RPBE//r2SCAN+rVV10 predicts that the reaction HfBr* + F* + SiBr4(g) → HfBr2* + SiFBr3(g) at a top Hf atom (originally bonded to 6 F) on amorphous HfOF2 (1.39 nm² cell) (remark: not checked against measurements; one site of one small amorphous model) has a reaction energy ΔE for taking up the ligand of 0.24 eV.

RPBE//r2SCAN+rVV10 gives the reaction Y(C2H5)* + F* + C2H6(g) → Y(C2H5)2* + HF(g) at a top Y atom (originally bonded to 8 F) on YF3(010) (1.66 nm² cell) (remark: not checked against measurements) a reaction energy ΔE for taking up the ligand of 3.38 eV.

RPBE//r2SCAN+rVV10 gives the reaction Si* + F* + SiH4(g) → SiH* + SiH3F(g) at a top Si atom (originally bonded to 3 N and 1 F) on β-Si3N4(0001) with F and NH coverages of 6.0 and 6.0 nm⁻², respectively (surface area of 1.50 nm² per cell) (remark: not checked against measurements) a reaction energy ΔE for taking up the ligand of 0.28 eV.

HSE06-D3(BJ)//r2SCAN+rVV10 gives the reaction Zr(C2H5)* + F* + C2H6(g) → Zr(C2H5)2* + HF(g) at a top Zr atom (originally bonded to 6 F) on β-ZrF4(-111) (1.80 nm² cell) (remark: not checked against measurements) a reaction energy ΔE for taking up the ligand of 2.71 eV.

HSE06-D3(BJ)//r2SCAN+rVV10 gives the reaction Hf(C2H5)3* + Cl* + C2H6(g) → Hf(C2H5)4* + HCl(g) at a top Hf atom (originally bonded to 4 O and 3 Cl) on chlorinated monoclinic HfO2(-111), with 9.2 Cl per nm² (1.31 nm² cell) (remark: not checked against measurements; includes the strain of a crowded layer; may include a rearrangement of the surface) a reaction energy ΔE for taking up the ligand of 2.61 eV.

r2SCAN+rVV10 gives the reaction Cu(HCOO)* + HCOOH(g) → Cu(HCOO)2* + 0.5 H2(g) at the added Cu atom (originally bonded to 3 Cu) on Cu(111) carrying one adatom (surface area of 1.37 nm² per cell) (remark: not checked against measurements; a state may be metastable) a reaction energy ΔE for taking up the ligand of -0.89 eV.

HSE06-D3(BJ)//r2SCAN+rVV10 gives the reaction Cu* + pyridine(g) → Cu(py)* (py = pyridine) at a top Cu atom (originally bonded to 3 I) on (110) facet of CuI (surface area of 1.52 nm² per cell) (remark: not checked against measurements; includes a rearrangement of the surface) a reaction energy ΔE for taking up the ligand of -1.01 eV.

rev-vdW-DF2//r2SCAN+rVV10 gives the reaction Ga(CH3)2* + F* + Al(CH3)3(g) → Ga(CH3)3* + AlF(CH3)2(g) at the added Ga atom (originally bonded to 6 F) on GaF3(01-12) with one added GaF3 unit (2.01 nm² cell) (remark: not checked against measurements; a state may be metastable) a reaction energy ΔE for taking up the ligand of -0.31 eV.

ωB97M-V//r2SCAN+rVV10 predicts that the reaction La* + F* + SiBr4(g) → LaBr* + SiFBr3(g) at a top La atom (originally bonded to 9 F) on (0001) facet of LaF3 (surface area of 1.33 nm² per cell) (remark: not checked against measurements) has a reaction energy ΔE for taking up the ligand of -0.83 eV.

ωB97M-V//r2SCAN+rVV10 gives the reaction Hf* + F* + HBr(g) → HfBr* + HF(g) at a top Hf atom (originally bonded to 6 F) on HfF4 in the amorphous phase (surface area of 1.39 nm² per cell) (remark: not checked against measurements; one site of one small amorphous model) a reaction energy ΔE for taking up the ligand of 0.17 eV.

r2SCAN+rVV10 gives the reaction Ni* + Cl* + H(Me2amd)(g) → Ni(Me2amd)* + HCl(g) (Me2amd = N,N'-dimethylacetamidinate) at a top Ni atom (originally bonded to 5 Cl) on (10-14) facet of NiCl2 (surface area of 1.44 nm² per cell) (remark: not checked against measurements) a reaction energy ΔE for taking up the ligand of 0.05 eV.

RPBE//r2SCAN+rVV10 gives the reaction Cu* + Cl* + H2(g) → CuH* + HCl(g) at a top Cu atom (originally bonded to 4 Cl) on (001) facet of CuCl2 (surface area of 1.67 nm² per cell) (remark: not checked against measurements; a lower magnetic state may exist; a state may be metastable; its electronic state is in doubt) a reaction energy ΔE for taking up the ligand of 0.09 eV.

r2SCAN+rVV10 gives the reaction ZrCl2* + F* + SiCl4(g) → ZrCl3* + SiFCl3(g) at the added Zr atom (originally bonded to 6 F) on β-ZrF4(100) with one added ZrF4 unit (1.54 nm² cell) (remark: not checked against measurements) a reaction energy ΔE for taking up the ligand of -0.25 eV.

rev-vdW-DF2//r2SCAN+rVV10 gives the reaction Si* + F* + HNMe2(g) → Si(NMe2)* + HF(g) at a top Si atom (originally bonded to 3 O and 1 F) on α-cristobalite SiO2(101) with an F coverage of 4.9 nm⁻² (surface area of 1.63 nm² per cell) (remark: not checked against measurements) a reaction energy ΔE for taking up the ligand of 0.61 eV.

rev-vdW-DF2//r2SCAN+rVV10 predicts that the reaction Zn(NMe2)* + F* + Ga(NMe2)3(g) → Zn(NMe2)2* + GaF(NMe2)2(g) at a top Zn atom (originally bonded to 4 F and 1 O) on fluorinated wurtzite ZnO(10-10), with 11.9 F per nm² (1.34 nm² cell) (remark: not checked against measurements; the last uptake includes an O atom's return to its site; the surface is metastable, as it has a lower form) has a reaction energy ΔE for taking up the ligand of -0.50 eV.

ωB97M-V//r2SCAN+rVV10 predicts that the reaction Zn* + NH3(g) → Zn(NH3)* at a top Zn atom (originally bonded to 5 F) on ZnF2(110) (1.65 nm² cell) (remark: not checked against measurements) has a reaction energy ΔE for taking up the ligand of -1.55 eV.